According to r²SCAN, ScPt₂B (P6₂22) has a ΔE_f of -1.01 eV atom⁻¹.

At the r²SCAN level, La5B2N6 (C2/m) shows a ΔE_f of -1.54 eV atom⁻¹.

According to r²SCAN, Cd₂GeAs₄ (Pnma) has a ΔE_f of -0.15 eV atom⁻¹.

According to r²SCAN+rVV10, TiSeCl (P2₁/m) has a ΔE_f of -1.62 eV atom⁻¹.